Simulation summary

[the study of a magnetic slab (r2SCAN)] MnCuSe2 (No. 122): calculated band gap of the semiconducting spin channel at the surface = 1.58 eV